Computed values

Formula; Space group; System; lab value; Method; Remark; Result
A15 Nb3Os; Pm-3n; +2% uniaxial deformation along [001]; -; PBEsol+SOC; -; density of states within about 0.2 eV of the Fermi level 0.707 states/eV per atom
LiGaS2 (lithium thiogallate); P-3m1; -1.5% biaxial strain parallel to (0001); -; PET-OMAD-S+D3(BJ) (machine-learned potential); -; "energy relative to the unstrained cell 4.568 meV/atom; mean in-plane stress, positive in tension -3.277 GPa"
15R-silicon carbide; -; +0.5% biaxial strain parallel to (0001); unstrained SiC (15R, R3m): band gap 3.0 eV (indirect); DFT (r2SCAN); -; calculated band gap 2.33 eV
Nb2O5 (niobium pentoxide); Pmmn; -; Nb2O5 (orthorhombic, Pbam): band gap 3.5 eV; hybrid DFT (HSE06); -; calculated smallest direct gap 4.400 eV
Zr2Sn2S7Se; P3m1; -; -; r²SCAN+rVV10; -; hole mass (harmonic mean over directions) 0.336 m_e
TiSe2 (titanium diselenide); -; free-standing 2D crystal, -1.5% in-plane biaxial strain; -; DFT (PBEsol); -; "density of states within about 0.2 eV of the Fermi level 0.335 states/eV per atom; energy relative to the unstrained cell 3.942 meV/atom; mean in-plane stress, positive in tension -1.321 N/m"
TaWCN; P3m1; -; -; r²SCAN+rVV10; -; density of states at the Fermi level 0.176 states/eV per atom
NaInGeF6; F-43m; -; -; DFT (PBE); doubtful; mean electron effective mass 1.19 electron masses
BeBrCl; Pbam; -3% uniaxial deformation along [001]; -; DFT (LDA); -; volume 22.0 Å³ per atom
Ga2TeSe; P-6m2; at 1 GPa; -; DFT (LDA); -; volume 25.4 Å³ per atom
BiS2 (bismuth disulfide); C2/m; +2% biaxial strain parallel to (001); -; PBE+D3; -; volume 25.2 Å³ per atom
PtNiSi2; Pmn21; -1.6% biaxial strain parallel to (100); -; AM05; -; calculated band gap 0.00 eV
Zn4S2SeTe; Pmm2; -; -; HSE06@PBE; -; calculated band gap 2.10 eV
CrFeAlSb; P21; -1% uniaxial strain along [001]; -; DFT (PBE); -; "largest spin moment on one atom 2.130 μB; energy relative to the unstrained cell 0.720 meV/atom; uniaxial stress, positive in tension -1.552 GPa"
GaAlPSb; P3m1; +3% biaxial strain in the (0001) plane; -; DFT (PBEsol); -; volume 25.6 Å³ per atom
W2S3Se; Cm; +2% biaxial strain in (100), no Poisson relaxation; -; DFT (LDA); -; calculated band gap 0.76 eV
Tb2Ni5Au2Cu3; Pmmm; -; -; DFT (PBE); -; formation energy -0.31 eV per atom
sudburyite (PdSb); P63/mmc; -; a = 4.07, c = 5.582 Å (NiAs type), density 9.41 g/cm³ (sudburyite, X-ray density); DFT (PBEsol); -; "lattice constant a 4.084 Å; lattice constant c 5.576 Å; density 9.409 g/cm³; mean distance to the nearest neighbour 2.739 Å"
Ge2SSe; -; sheet; -; DFT (PBEsol); -; ionization potential 4.41 eV
MoW3S2Se6; -; free-standing 2D crystal, -3% in-plane biaxial strain; -; PW91; doubtful; ionization potential 5.06 eV
GeSi2P4; P21/m; +1.2% biaxial strain parallel to (100); -; DFT (PBEsol); -; "lattice constant a 9.575 Å; lattice constant b 3.760 Å; lattice constant c 9.944 Å; density 2.705 g/cm³; mean distance to the nearest neighbour 2.268 Å; shortest distance from P to its first shell of neighbours 2.230 Å"
ZrSeS; Imma; -; -; SCAN; -; volume 25.0 Å³ per atom
ZrHf3O8; Cmmm; -; -; DFT (LDA); -; elastic Debye temperature 504.3 K
hexagonal cadmium selenide; -; -; bulk modulus 55 GPa; DFT (r2SCAN); -; bulk modulus 52 GPa